Calculated properties

Within DFT-r2SCAN, Bi1 P2 Sc3 (No. 194) (-4.5% uniaxial strain parallel to [0001]) is found to have an average lateral strain of 1.647 %.
Within WC, the lead cadmium beryllium sulfide Pb2CdBeS4 (No. 156) is found to have a directionally averaged hole effective mass (harmonic mean) of 1.259 m₀.
Within DFT-r2SCAN, the scandium tin nitride ScSnN2 (No. 123) is found to have a DOS within ~0.2 eV of E_F of 0.285 states/eV per atom and an avg. Fermi velocity v_F of 7.514 10⁵ m/s.
L12 TiCo3 (Pm-3m) was studied in PBEsol+SOC, where its magnetization M equals 0.62 μB/atom.